First-principles data

PBE run on Cu3Au-type Ni₃Pt(111) surface, 6.3 Å thick film finished: specific surface energy = 1.79 J/m^2
PBE run on tetragonal TlSe (space group I4/mcm), (101) surface, 8.1 Å film finished: specific surface energy = 0.27 J/m^2
MACE-MPA-0 (machine-learned potential) run on tetragonal TiSrO₃(100) surface (space group I4/mcm, #140), 11.0 Å thick film finished: specific surface energy = 0.88 J/m^2
PBE run on CsCl-type AlCo(110) surface, 12.1 Å thick film finished: specific surface energy = 2.13 J/m^2
PBE+D3(BJ) run on LiAgTe (space group F-43m), (110) surface, 9.2 Å film (remark: doubtful: it includes the strain energy of another functional's geometry) finished: specific surface energy = 0.51 J/m^2
PET-OMat-S (machine-learned potential) run on ZrHf₂CN₂(101̄0) surface (space group P3̄m1, #164), 11.3 Å thick film finished: specific surface energy = 2.54 J/m^2
PBE run on HfTiN2 (space group P4/nmm), (100) surface, 7.8 Å film finished: specific surface energy = 2.59 J/m^2
r2SCAN run on Al₂O₃(112̄0) surface (space group R3m, #160), 7.5 Å thick film finished: specific surface energy = 1.76 J/m^2; vs experimental value: Al2O3 (phase not stated): mean surface energy 0.905 J/m² (polycrystal)
MACE-MPA-0 (machine-learned potential) run on CrB-type NiB(001) surface, 6.0 Å thick film finished: specific surface energy = 2.72 J/m^2
WC run on TaP(112̄0) surface (space group P6̄m2, #187), 9.9 Å thick film (remark: doubtful: it includes the strain energy of another functional's geometry) finished: specific surface energy = 2.89 J/m^2
SevenNet-0+D3(BJ) (machine-learned potential) run on AlInScN₃(112̄0) surface (space group P3m1, #156), 4.7 Å thick film finished: specific surface energy = 2.38 J/m^2
LDA run on hcp Co(0001) surface (space group P6₃/mmc, #194), 14.1 Å thick film (remark: doubtful: it includes the strain energy of another functional's geometry) finished: specific surface energy = 3.05 J/m^2; vs experimental value: Co (β (HCP), P63/mmc): mean surface energy 2.1 J/m²
PBEsol run on Ti2TaW3 (space group P3m1), (11-20) surface, 9.0 Å film finished: specific surface energy = 2.75 J/m^2
optB86b-vdW run on CrTiC₂(112̄0) surface (space group R3̄m, #166), 4.4 Å thick film (remark: doubtful: it includes the strain energy of another functional's geometry) finished: specific surface energy = 3.31 J/m^2
MEAM (force field) run on Fe₆Mn(001) surface (space group C2/m, #12), 21.6 Å thick film finished: specific surface energy = 2.36 J/m^2
LDA run on Ti₂CN(112̄0) surface (space group R3̄m, #166), 8.9 Å thick film finished: specific surface energy = 3.77 J/m^2
PBE run on α-GeTe (space group R3m), (11-20) surface, 12.5 Å film (remark: doubtful: it includes the strain energy of another functional's geometry) finished: specific surface energy = 0.17 J/m^2
MACE-MPA-0 (machine-learned potential) run on NiW(101) surface (space group P4/mmm, #123), 10.8 Å thick film finished: specific surface energy = 2.47 J/m^2
PET-OMAD-S+D3(BJ) (machine-learned potential) run on hexagonal GaN(101̄0) surface, 5.5 Å thick film finished: specific surface energy = 2.01 J/m^2
rigid-ion Morse (force field) run on rock salt BaO(001) surface, 11.0 Å thick film finished: specific surface energy = 0.58 J/m^2
SevenNet-l3i5 (machine-learned potential) run on In₃La(111) surface (space group Pm3̄m, #221), 8.2 Å thick film finished: specific surface energy = 0.46 J/m^2
r2SCAN run on CsNC(010) surface (space group Amm2, #38), 17.2 Å thick film finished: specific surface energy = 0.16 J/m^2
MACE-MPA-0 (machine-learned potential) run on LiZrNbCu (space group Pmm2), (010) surface, 10.9 Å film finished: specific surface energy = 1.21 J/m^2
PBEsol run on HfNi3 (space group P63/mmc), (0001) surface, 10.7 Å film (remark: doubtful: it includes the strain energy of another functional's geometry) finished: specific surface energy = 2.32 J/m^2